{"formula": "hexagonal Al₆ZrSc₂", "sg": "P6/mmm", "xc": "DFT-PBEsol", "formation energy [eV atom⁻¹]": -0.5}
{"formula": "tetragonal GaZrSe", "sg": "P4/nmm", "xc": "rev-vdW-DF2", "remark": "doubtful: it includes the strain energy of another functional's geometry", "formation energy [eV atom⁻¹]": -1.0}
{"formula": "InGa5TeSe5", "sg": "Cm", "case": "sheet, 1 layer", "xc": "rVV10", "formation energy [eV atom⁻¹]": -0.4}
{"formula": "Au4In4TeSe7", "sg": "Pm", "xc": "DFT (LDA)", "remark": "doubtful: it includes the strain energy of another functional's geometry", "formation energy [eV atom⁻¹]": -0.2}
{"formula": "trigonal Ag₂RhMg₃", "sg": "P-3m1", "xc": "BLYP", "remark": "doubtful: it includes the strain energy of another functional's geometry", "formation energy [eV atom⁻¹]": -0.4}
{"formula": "monoclinic Zn₃Hg₂S₄Se", "sg": "Cm", "xc": "DFT-HSE06", "formation energy [eV atom⁻¹]": -0.7}
{"formula": "orthorhombic CdMgS₂", "sg": "Pna2₁", "xc": "DFT (LDA)", "remark": "doubtful: it includes the strain energy of another functional's geometry", "formation energy [eV atom⁻¹]": -1.1}
{"formula": "tetragonal Zn₃Au₄Ni", "sg": "P4/mmm", "xc": "DFT-PBEsol", "formation energy [eV atom⁻¹]": -0.2}
{"formula": "trigonal PbZr₂Sr₃O₉", "sg": "P-3m1", "xc": "DFT (LDA)", "remark": "doubtful: it includes the strain energy of another functional's geometry", "formation energy [eV atom⁻¹]": -3.1}
{"formula": "trirutile lithium hexafluorogermanate", "xc": "DFT-PBEsol", "formation energy [eV atom⁻¹]": -2.8}
{"formula": "hexagonal AgMg₃Ca₂", "sg": "P6₃/mmc", "xc": "DFT-PBEsol", "formation energy [eV atom⁻¹]": -0.2}
{"formula": "Ca4Zn2N2BiSb", "sg": "I4/mmm", "xc": "DFT-PBEsol", "formation energy [eV atom⁻¹]": -0.8}
{"formula": "Nb4W2Si3Ge", "sg": "Amm2", "xc": "revTPSS", "remark": "doubtful: it includes the strain energy of another functional's geometry", "formation energy [eV atom⁻¹]": -0.5}
{"formula": "trigonal TlScGeBr₆", "sg": "P312", "xc": "DFT-r2SCAN", "formation energy [eV atom⁻¹]": -1.4}
{"formula": "rhombohedral W₂PbK₂O₈", "sg": "R-3m", "xc": "DFT-r2SCAN", "formation energy [eV atom⁻¹]": -2.2}
{"formula": "orthorhombic Hf₄Cu₂YLaN₈", "sg": "Amm2", "xc": "SOGGA", "formation energy [eV atom⁻¹]": -1.5}
{"formula": "SrNi2ZnF8", "sg": "Cmmm", "xc": "DFT-HSE06", "formation energy [eV atom⁻¹]": -2.8}
{"formula": "monoclinic Ag₂CuFr₃Sb₂", "sg": "C2/m", "xc": "DFT-PBEsol", "formation energy [eV atom⁻¹]": -0.2}
{"formula": "CrB-type zirconium monosilicide", "xc": "DFT-HSE06", "remark": "doubtful: it includes the strain energy of another functional's geometry", "formation energy [eV atom⁻¹]": -1.0, "measured": "ZrSi (phase not stated): formation enthalpy = -35.5 kcal/mol (298 K)"}
{"formula": "LaPtAuAl2", "sg": "P4/nmm", "xc": "DFT (LDA)", "remark": "doubtful: it includes the strain energy of another functional's geometry", "formation energy [eV atom⁻¹]": -1.0}
{"formula": "triclinic RbSe₃", "sg": "P-1", "xc": "PET-OMat-S (machine-learned potential)", "formation energy [eV atom⁻¹]": -0.5}
{"formula": "rhombohedral NbTaSr₃O₈", "sg": "R3m", "xc": "AM05", "formation energy [eV atom⁻¹]": -3.1}
{"formula": "hexagonal InAuSc", "sg": "P-6m2", "xc": "DFT (LDA)", "remark": "doubtful: it includes the strain energy of another functional's geometry", "formation energy [eV atom⁻¹]": -0.6}
{"formula": "orthorhombic Zn₄CdS₂Se₃", "sg": "Imm2", "xc": "PET-OMat-S (machine-learned potential)", "formation energy [eV atom⁻¹]": -0.7}